[LAK] Hf2S (P63/mmc), Mo substituting for Hf, 1 in 16 (remark: doubtful: it includes the strain energy of another functional's geometry): substitutional energy = 2.2 eV
[DFT (r2SCAN)] orthorhombic Ag2GeS3 (Cmc21), Ga-on-Ge substitution (GaGe), site fraction 1/6: substitutional energy = -0.5 eV
[DFT (r2SCAN)] orthorhombic LaPtPdGa2 (Cmme), Fe-on-Pt substitution (FePt), site fraction 1/6: substitutional energy = 2.6 eV
[rVV10] gamma-indium monoselenide, Fe-on-Se substitution (FeSe) (site 1 of 2), site fraction 1/14 (remark: doubtful): substitutional energy = 3.6 eV
[DFT (PBEsol)] monoclinic ordered GeSe0.25Te0.75 (Cm), Br-on-Se substitution (BrSe), site fraction 1/4: substitutional energy = 0.4 eV
[r2SCAN+D3(BJ)] Cd5HgSe6 (R3), P substituting for Se (site 3 of 4), 1 in 12: substitutional energy = 2.3 eV
[MACE-MPA-0 (machine-learned potential)] orthorhombic lanthanum cuprate (Cmce), Pb-on-La substitution (PbLa), site fraction 1/8: substitutional energy = 6.0 eV
[DFT-LDA] CsAcS2 (R-3m), As substituting for S, 1 in 14 (remark: doubtful: it includes the strain energy of another functional's geometry): substitutional energy = 3.5 eV
[HSE06+D3(BJ)] trigonal ordered Sn0.6Ge0.4S0.4Se1.6 (P-3m1), Cl-on-S substitution (ClS), site fraction 1/6: substitutional energy = 0.2 eV
[hybrid DFT (HSE06)] monoclinic Ge5Si (P21), N-on-Ge substitution (NGe) (site 2 of 5), site fraction 1/20: substitutional energy = 1.9 eV
[DFT (PBEsol)] pyrite-type iridium oxide, H-on-O substitution (HO), site fraction 1/16: substitutional energy = 3.0 eV
[DFT (PBEsol)] trigonal niobium diboride (P-3m1), Si-on-Nb substitution (SiNb), site fraction 1/18: substitutional energy = 4.7 eV